Simulation summary

Q: What does DFT-r2SCAN give for Nb2NaRbO6 in #6 (remark: doubtful: the cell's symmetry or starting geometry may have kept it from a lower structure)?
A: The CBM effective mass is 0.45 m_e.

Q: What does DFT-HSE06 give for ordered Zr0.5Ti2.5O in #44 (remark: doubtful: the cell and its end members may not have kept one structure)?
A: The enthalpy of mixing ΔH_mix from the R-3c end members Zr3O and Ti3O is -0.036 meV per atom.